Sc2GaAlS6 (R3) | DFT-PBEsol | mh* (harmonic average over directions): 0.393 mₑ